With HSE06, we obtain for U₂SiGeO₈ (I4̄) (remark: doubtful: it includes the strain energy of another functional's geometry) an enthalpy of mixing ΔH_mix from the I41/a end members UGeO₄ and USiO₄ of -25.30 meV per atom.